We ran GGA-PBEsol on TaZrPt2Te8 [P2/m] and found that its Zr-site bond length averaged over the 6 nearest neighbours is 2.873 Å.
When TaZrSe4 [P2/m] is calculated with PBE+D3(BJ), the Zr-site bond length averaged over the 6 nearest neighbours is 2.667 Å.
We ran PBE+D3(BJ) on ZrPtS2Se2 [C2/m] and found that its Zr-site bond length averaged over the 6 nearest neighbours is 2.596 Å.
When HfZr3O8 [C2/m] is calculated with GGA-PBE, the Zr-site bond length averaged over the 6 nearest neighbours is 2.111 Å.
We ran PBE+D3(BJ) on ordered ZrS1.75Se0.25 [Pm] and found that its Zr-site bond length averaged over the 6 nearest neighbours is 2.573 Å.
When ordered Zr0.5Ti0.5CrN2 [P2/m] is calculated with GGA-PBEsol, the Zr-site bond length averaged over the 6 nearest neighbours is 2.193 Å.
We ran GGA-PBEsol on Li2NiZrS4 [P2/m] and found that its Zr-site bond length averaged over the 6 nearest neighbours is 2.550 Å.
When ZrPtSe4 [P2_1/m] is calculated with rev-vdW-DF2, the Zr-site bond length averaged over the 6 nearest neighbours is 2.695 Å.